## low-density a-InGaZnO4 (ρ = 5.53 g/cm³), O atom (neighbours Zn at 1.93 Å (which has 4 O), In at 2.05 Å (4 O), In at 2.21 Å (5 O), In at 2.59 Å (5 O); 3.42 Å from the defect) at an O vacancy holding one H (charge +1; as H on metal; the missing O was bonded to 2 In and 1 Ga; nearest metals In at 2.1 Å, In at 2.2 Å, Ga at 2.9 Å, Zn at 3.8 Å and Zn at 4.1 Å)
LAK on r2SCAN geometries results
remark: such values missed their lab check; a learned potential made the glass
oxygen-17 quadrupolar coupling C_Q: 3.76 MHz
electric-field-gradient (EFG) asymmetry η: 0.19

## amorphous In-Ga-Zn oxide (In:Ga:Zn = 1:3:2), O atom (bonded to 1 In and 2 Ga; to 1 In, 2 Ga and 1 Zn without the defect; 3.78 Å from the defect) at an O vacancy holding one H (charge -1; as H on metal; the missing O was bonded to 2 Ga and 1 Zn; nearest metals Zn at 1.2 Å, Ga at 1.8 Å, Ga at 2.2 Å, Zn at 3.1 Å and Zn at 3.6 Å)
LAK on r2SCAN geometries results
remark: such values missed their lab check; a learned potential made the glass; metals trap two of the electrons, and in HSE06 such forms are almost never as stable as charge +1; includes a lasting rearrangement of the glass
oxygen-17 quadrupolar coupling C_Q: 3.71 MHz